First-principles data

Calculations on Rh(CH₂CHCH₂)₃* → Rh(CH₂CHCH₂)₂(CH₂CHCH)* + H* on Rh(211) precovered with 11.2 H/nm² (in-plane cell area 1.78 nm²) with harmonic transition-state theory on r2SCAN+rVV10//rev-vdW-DF2 (remark: the same calculation in rev-vdW-DF2 missed its lab check on clean surfaces' barriers; any barrier to entering the layer is left out; only an estimate, as no saddle converged; the slab's lower magnetic state isn't used; may be too fast, as any rise to the separated fragments isn't counted) yield a log10 of the reaction probability per collision from the gas (300 °C, if the layer doesn't block it) of 0.0.